formula; space group; system; functional; remark; me* [m_e]; observed
C16H11N3; P-1; at 2 GPa; HSE06+D3; doubtful; 4.75; -
MgVS2; C2/m; -; r²SCAN; -; 1.04; -
Li2TiBr6; P-31m; on the lattice of Li2HfBr6; TASK; doubtful; 2.95; -
CaMg5As4; P-3m1; +1% biaxial strain in the (0001) plane; HSE06; -; 0.34; -
AgC2N3; Cmcm; -; r²SCAN; -; 0.44; -
BaGaBO4; Pnma; -; revTPSS; -; 0.42; -
α-Mg2C3; -; +2% biaxial strain in the (001) plane; HSE06; -; 0.44; -
FeNb2S6; Cm; +0.8% uniaxial strain along [010]; LDA; -; 0.49; -
Sr2ScNbO6; P4/mbm; -; r²SCAN; doubtful; 0.50; -
C10H8N2S2; P2_1/c; at 1.5 GPa; rVV10; -; 1.29; -
Ba3ZnP2O; P4/mmm; -; MS-B86bl; -; 0.51; -
BaSrSnS4; P2_1/m; -; r²SCAN; -; 0.53; -
WO3; Pbcn; at 12 GPa; r2SCAN+SOC; -; 0.48; WO3 (P21/c) at ambient pressure: electron mass 0.9 m_e (298 K, approximate value)
CaSb4; P2_1/c; -; HSEsol; -; 0.40; -
Li2InAlSSe3; P1; -; PBEsol; -; 0.27; -
YCuF6; R-3m; -; PBEsol; doubtful: the gap is so narrow that the bands may be inverted; 0.92; -
Bi6S2Te7; C2/m; -; rev-vdW-DF2; doubtful: the gap is so narrow that the bands may be inverted; 0.14; -
Sc5AgSe8; I-4; -; HSE06; -; 0.94; -
RaAs2O6; P-31m; +0.8% uniaxial strain along [1-100]; PBEsol; -; 0.40; -
Li4ZrS4; I-42m; -; PBEsol; -; 0.71; -
CaCu2In2S5; P1; -; PBEsol; doubtful: the gap is so narrow that the bands may be inverted; 0.10; -
ZnB2O4; I4/m; -; mTASK; -; 0.68; -
ScAuV2O7; C2; -; r²SCAN; doubtful: two programs disagree under PBEsol; 2.88; -
Ca2USb2O10; C2/m; -; r2SCAN+D3(BJ); doubtful; 8.34; -
CsNa2PO4; I-42m; -; HSE06; -; 0.46; -
Mg2In2O5; P6_3/mmc; -; PBEsol+D3; -; 0.24; -
Cu2CdSiTe4; Ama2; +6.75% shear strain between [100] and [010]; HSE06; doubtful; 0.29; -
Cs2Rb2KCuSb2; R-3m; +2% biaxial strain in the (10-10) plane; r²SCAN; -; 0.22; -
Ba5Se4Te; I4/m; -; TASK; doubtful; 0.42; -
Cs2LiNF6; Fm-3m; at 6 GPa; LDA; -; 1.73; -
Ga2Al2NAs3; P-4m2; -; PBEsol; -; 0.07; -
CO; Pnma; -; mBJ; -; 2.10; -